Simulation summary

TiNbS4 (P2/m, no. 10), start: r²SCAN by G0W0 from r²SCAN => inelastic lifetime τ of 2 eV electrons in the G0W0 approximation 1.6 fs, electron λ_inel (2 eV, G₀W₀) 0.3 nm, G0W0 hole lifetime at 2 eV 6.5 fs, hole IMFP at 2 eV (G0W0) 3.0 nm, electron λ_inel (5 eV, G₀W₀) 0.4 nm